- Mg substituting for Si at the (114)[1-10] symmetric tilt grain boundary in C11b WSi2, one solute atom per 0.82 nm²: r²SCAN (remark: not checked against measurements) energy of the solute at its most stable segregation site minus that on a substitutional site in bulk WSi₂ -0.31 eV
- Be-substituted Pbca ZrO₂ (antipolar orthorhombic), Be/(all cations) = 3.12%, compensating O vacancy site fraction = 1.56%, epitaxially strained to the (001) plane of the polar phase at +2% biaxial strain, in its own lowest-energy orientation, single Zr₃₁BeO₆₃ SQS: r2SCAN+rVV10 mean q_B(Be) 1.75 e, mean q_B(Zr) 2.69 e, mean q_B(O) -1.35 e
- layered hexagonal (held flat) GaN with Li on 12.5% of the cation sites and Si on 25% of the cation sites, stress-free, one quasi-random Ga30Si12Li6N48 cell: r2SCAN+rVV10 effective coordination number of N 3.7, mean bond length around N 1.898 Å
- 4H-SiC, Hᵢ-Si_C complex, hexagonal C site, spin moment 1 μB in charge state 0 and 0 μB in charge state -1, metastable in charge state -1: r²SCAN (remark: one charge is never the lowest (negative U); this method missed its lab check) charge-state transition level (0/-) referenced to the VBM 1.43 eV, charge-state transition level (0/-) under the CBM 1.18 eV
- TiN (Fm-3m), Be migration by the vacancy mechanism, on Ti's site, paired with a vacancy of Ti, rich limits set by the pure elements or spontaneous vacancies, ignoring other compounds: PBEsol on r2SCAN geometries (remark: the same calculation in r2SCAN missed its lab check; diffusion in real samples may be far faster) activation energy of diffusion with equilibrium vacancies, Ti-rich 5.60 eV, activation energy of diffusion with equilibrium vacancies, N-rich 3.07 eV
- gas-phase reaction Rh(hfac)(CO)₂ + H₂O → RhH(hfac)(OH)(CO)₂, hfac: hexafluoroacetylacetonate: ωB97M-V//ωB97X-D3(BJ) (remark: this method missed its lab check on activation energies) ΔH‡(298 K) relative to separated reactants on the singlet surface 179.3 kJ mol⁻¹
- amorphous In-Ga-Zn-O (In:Ga:Zn = 2:1:2), O atom (bonded to 1 In and 3 Zn; 3.85 Å from the defect) at interstitial H (charge +1; as a hydroxyl; nearest metals Zn at 2.3 Å, Ga at 2.5 Å, Zn at 2.5 Å, In at 2.7 Å and Ga at 2.9 Å): r²SCAN (remark: not checked against measurements; a learned potential made the glass; without the cell's charged background, about 0.2 eV higher per unit of positive charge; with the core hole its sign may differ) O 1s binding energy shift in the initial-state approximation, relative to the O mean in the pristine film 0.14 eV, initial-state O 1s core-level binding energy shift relative to the same atom in the defect-free structure 0.33 eV
- isolated Ir atom dissolved in compacted a-SiO₂, mean over the most stable site of each cell: PBEsol on r2SCAN geometries (remark: not checked against measurements; the glass is a bond-switching model) charge-state transition level (3+/2+) referenced to the VBM 0.24 eV, charge-state transition level (2+/+) referenced to the VBM 1.38 eV, charge-state transition level (+/0) referenced to the VBM 2.00 eV, charge-state transition level (0/-) referenced to the VBM 3.10 eV
- monoclinic ZrO₂, Cl_O-Al_Zr complex, charge -1, spin 1/2, on the O site with 3 Zr at a mean 2.09 Å, about C1 symmetry, nucleus: Zr with 6 O at 2.11 to 2.29 Å and 1 Cl at 2.52 Å, with the most spin: HSE (remark: not checked against measurements) e²qQ/h (⁹¹Zr) -22.0 MHz, η_Q 0.26
- AlIr (Pm3̄m), vacancy-assisted Pd migration, substituting for Ir, as a complex with a vacant Ir site: r²SCAN net atomic charge of Pd from Bader analysis, lowest-energy state -1.41 e, m_Pd, lowest-energy state 0 Bohr magnetons, relaxation volume Ω_rel of the lowest-energy state -3.8 Å³, nearest palladium-aluminum separation in the lowest-energy state 2.59 Å, nearest palladium-iridium separation in the lowest-energy state 3.00 Å
- hafnon (HfSiO₄), V_O-La_Hf complex, ground-state configuration in each charge state: HSE (remark: not checked against measurements) lowest eigenvalue of the elastic dipole tensor in charge state -1, with the Fermi level at the VBM (positive for lattice expansion) 13.1 eV, intermediate principal component of the defect elastic dipole in charge state -1, Fermi energy at the valence-band maximum, positive for a defect that expands the host 20.1 eV, largest principal value of the elastic dipole tensor in charge state -1 with the Fermi level at the VBM (positive for lattice expansion) 21.1 eV
- the reaction Hf(N(CH3)2)Cp(NH)* + H* → HfCp(NH)* + HN(CH3)2* on Hf/N-terminated HfN(100): optB88-vdW//rev-vdW-DF2 (remark: this method puts whole depositions too far uphill) ΔE_r (each adsorbed species calculated separately) 1.34 eV
- w-AlN(0001) capacitor (Pt(111) electrodes, shorted, V = 0), 8 cation planes thick, fcc Pt strained to fit the film, abrupt single-domain model, with 1/3 N removed and 1/3 O added for each outermost cation at its top interface, polarized toward the top interface, at the interface that the polarization points toward: r2SCAN+rVV10 (remark: not checked against measurements; an electrode reconstructed) distance between the film's outermost cation plane and the first electrode plane 2.22 Å, rumpling of the electrode's first atomic plane 0.19 Å, total Bader charge in the interface-side half of the electrode slab -9.18 e/nm², mean QTAIM charge of the outermost N atoms in the film -2.36 e, mean QTAIM charge of the outermost O atoms in the film -1.73 e, maximum N–cation rumpling at the film's termination (positive for N outward) -0.75 Å
- migration of B along a Σ3 [11̄0](111) symmetric tilt grain boundary in fcc-Cu: GGA-PBEsol (remark: the same calculation in r2SCAN missed its lab check) substitutional B energy relative to the most stable B site there 0.07 eV, energy of the B interstitial relative to the lowest-energy B configuration there 0.00 eV
- AlN, point defect Au_Al, charge -1, spin 1/2, about C3v symmetry, nucleus: N with 3 Al at 1.86 Å and 1 Au at 2.15 Å, 2.15 Å from the atom with the most spin: r2SCAN on HSE06 geometries e²Qq/h (¹⁴N) 3.46 MHz, site spin magnetisation (Voronoi-cell integration) 0.291 electrons
- NH₃-assisted Si-Ge hydrolysis step in aqueous etching of SiGe (modeled by the SiH(OH)₂-GeH₃ cluster), with 3 extra explicit water molecules and 1 M etchant, via an associative route: LC-ωPBE-D3(BJ)/SMD//B3LYP-D4 (remark: this method missed its lab check; in ωB97M-V/SMD it lies below a neighboring minimum, so is no barrier from that side) free energy of the second transition state (Si–Ge bond breaking) relative to the isolated reactants at 25 °C 50.3 kJ mol⁻¹
- monoclinic Ga₂O₃, Tc-for-Ga substitution, charge +3, spin 1/2, on the Ga site with 4 O at a mean 1.84 Å, about Cs symmetry, nucleus: Ga with 6 O at 1.90 to 2.23 Å, 3.55 Å from the atom with the most spin, mean of 2 alike: HSE ⁶⁹Ga quadrupole coupling constant 23.0 MHz, η_Q 0.56, site spin magnetisation (Voronoi-cell integration) 0.005 electrons, l = 0 projected spin population in the atom's PAW sphere 0.001 electrons, atomic p spin population ρ_p (PAW sphere) 0.002 electrons, d-orbital spin population in the atom's PAW sphere 0.002 electrons
- reaction of adsorbed N₂H₄ with adsorbed Cl to give adsorbed NH₂NH and adsorbed HCl on Ir(111) pre-covered with 7.8 Cl atoms per nm², periodic surface cell of 1.03 square nanometres: harmonic transition-state theory on r2SCAN+rVV10//rev-vdW-DF2 (remark: the same calculation in rev-vdW-DF2 missed its lab check on clean surfaces' barriers; the barrier may be too high, as the path starts above the reactants' lowest state; the layer rearranges into a higher form than its reference, and a lower one may exist; the search may have missed a lower arrangement of the layer) log10 of the site-normalized backward rate constant in s⁻¹ at unit coverages, 300 °C 10.1
- single interstitial Rh atom in a-AlN, q = -1, E_F = E_g/2 above the VBM, average of the lowest-energy sites of all cells: DD-PBE0 on r2SCAN geometries (remark: not checked against measurements; a learned potential made the glass) dissolution energy with respect to a free Rh atom -3.08 eV
- hydrogen interstitial (H_i) in the vicinity of the Al₂O₃–4H-SiC(0001) interface, 4.6 Å into a-Al₂O₃ from interface 2 (C-face 4H-SiC(0001̄)/Al₂O₃), coordinated by 1 O in charge state +1, by 1 O in charge state -1: TASK (remark: one site in one model; shallow levels aren't counted; includes a wider rearrangement of the stack; involves a charge that breaks a bond of the interface's own; the H stays a proton, with its electrons on the stack's own atoms; its depth differs with its charge) stable charge state at the VBM of 4H-SiC 1 e, stable charge state at the CBM of 4H-SiC -1 e
- Si2Cl6 adsorbed on Si-terminated TaSi2(10-12) precovered with 2.6 N(CH3)2 per nm², 1.53 nm² cell: optB88-vdW//rev-vdW-DF2 (remark: the same calculation in rev-vdW-DF2 missed its lab check on clean surfaces) binding energy to the surface (negative if bound) -0.93 eV, adsorption energy relative to that on the clean surface (positive = destabilized) -0.25 eV
- layered hexagonal (held flat) ZnS with Mg on 8.33% of the cation sites, stress-free, one quasi-random Zn44Mg4S48 cell: GGA-PBEsol (remark: not checked against measurements) E − E_wz 312.8 meV per formula unit
- monoclinic-phase HfO₂(001) capacitor with Ti₃AlC(001) electrodes, Al atom (bonded to 7 Ti at 2.72 to 2.90 Å, 1 Al at 2.74 Å and 1 Hf at 3.35 Å; bonded to the added Al; in the electrode's outer plane) at Al on Ti's site (in the electrode's outer plane) in a stack: r²SCAN (remark: one small model of the interface; the stack's own moments are left out) ground-state net Bader charge on the aluminum atom -1.16 e
- reaction Zr(MeCp)2* → Zr(cyclo[C(CH2)CHCHCHCH])(MeCp)* + H* on Si-terminated ZrSi2(021) (axes c < a < b): harmonic transition-state theory on optB88-vdW//rev-vdW-DF2 (remark: the same calculation in rev-vdW-DF2 missed its lab check on barriers) lg(k_fwd/s⁻¹) at 200 °C -0.3, lg(k_fwd/s⁻¹) at 300 °C 1.8, lg(k_fwd/s⁻¹) at 400 °C 3.3, log10 of the site-normalized backward rate constant in s⁻¹ at unit coverages, 300 °C -0.3
- hydroxylated alpha-Al₂O₃ (0001) carrying 15.3 × 10¹⁴ bridging OH/cm², band of the symmetric Al-O stretch of OH bonded to two Al and Ru (mixed with the Al-O stretch of O bonded to two Al and Ru; one mode per cell) at the reacting site after the step O-H* + RuCp2 → O-Ru(C5H5)* + CpH, slab model with a cell area of 1.4 nm²: r2SCAN+rVV10 (remark: such values missed their lab check in r2SCAN+rVV10; the product may have lower forms; less sure, as it couples to atoms that were held) vibrational frequency in the harmonic approximation 646 1/cm
- bixbyite In2O3 (Ia-3), Se on O's site, charge +4, Se relaxed off the site, like an interstitial beside a vacancy: HSE06 (partly with r2SCAN force constants) + T-matrix (remark: not checked against measurements; the defect's scattering is probably a little low; a charged defect's resonance can depend on the cell's size) first (lowest) phonon-scattering resonance frequency, from phase shifts, whether sharp or broad 1.7 THz
- fluorinated hexagonal (wurtzite) ZnO(101̄0) with a surface F density of 11.9 nm⁻², surface O atom (bonded to 4 Zn; 1.7 Å below the adsorbate-free surface's top heavy atom) beside reacted hexafluoroacetylacetone (enol) (split into C5HF6O2 (on Zn) and H (on O)), at a coverage of 0.75/nm²: r2SCAN+rVV10 (remark: the surface is metastable, as it has a lower form; other products may be lower) shortest O–Zn bond 1.88 Å, maximum bond distance r_max(O–Zn) 2.12 Å
- amorphous Si₂N₂O terminated with 1.7 NH₂, 3.4 OH and 3.4 NH groups per nm², etch step (*NH)2(*O)SiF + HF(g) → (*NH)2SiF2 + *OH (HF breaking the Si-O back bond, with a neighbouring group of the surface as the proton's relay), before its 1.64 Å bond breaks, the reacting Si has bonded neighbors F at 1.59 Å, O at 1.64 Å and N at 1.69 and 1.71 Å, simulation cell area 1.18 nm²: transition-state theory on r2SCAN+rVV10 (remark: this method missed its lab check on barriers; its edge-sharing tetrahedra may be unusually reactive; one patch of a glass that a learned potential made; one site of one small amorphous model; the surface is metastable, as it has a lower form) decadic logarithm of the barrier-crossing frequency per vacant site in s⁻¹ from the gas at 1 Torr and 250 °C -3.9, decadic logarithm of the barrier-crossing frequency per vacant site in s⁻¹ from the gas at 1 Torr and 600 °C -1.0, log10(k/s⁻¹) for barrier crossing from the adsorbed state at 25 °C -15.4, log10(k/s⁻¹) for barrier crossing from the adsorbed state at 250 °C -2.9, log10(k/s⁻¹) for barrier crossing from the adsorbed state at 600 °C 3.7
- GeF₃-NH₂ + HCl reaction in water (Ge–N cleavage, cluster model of an oxidized Ge nitride surface), associative mechanism, 3 additional explicit waters, preformed etchant complex at 1 mol/L: ωB97M-V/SMD//B3LYP-D4 (remark: this method missed its lab check; the change with temperature is unreliable) activation free energy at 80 °C (largest rise from the reactants or any earlier minimum) 86.3 kJ mol⁻¹, log10 of the Eyring rate constant per bond (s⁻¹) at 80 °C and 1 M preassociated etchant 0.1
- (2×1)-reconstructed Ge(100) surface with one OH/H pair on every dimer and all OH on the same side of the row, etch step (*Ge)2(*GeH)Ge(OH) + HCl(g) → (*Ge)(*GeH)GeCl(OH) + *GeH (HCl breaking the Ge-Ge back bond), at the Ge whose 2.45 Å bond ruptures, initially bound to O at 1.80 Å and to Ge at 2.44, 2.45 and 2.52 Å, lateral cell area 1.28 nm²: r2SCAN+rVV10 (remark: the saddle covers only a later part of the step) vibrational zero-point correction to the saddle-point energy relative to the infinitely separated reactants -0.03 eV
- Br/Si(100) at a coverage of 3.4 nm⁻² (substrate initially bare with p(2×2) buckled dimers), recoil ejection of SiBr from the surface, 1.18 nm² cell, 0 K, one simulation of a 17.28 eV kick along the outward normal to the whole SiBr unit, which is anchored by 3 Si-Si bonds and whose Si sits 2.08 Å below the top atom: r2SCAN molecular dynamics maximum displacement magnitude among slab atoms when the SiBr has just cleared the surface 0.56 Å
- an extra Co atom in amorphous Al3O3N, charge +2, mean over cells' lowest sites: r²SCAN (remark: this method missed its lab check; a learned potential made the glass) separation of the cobalt atom from its closest neighbor 1.90 Å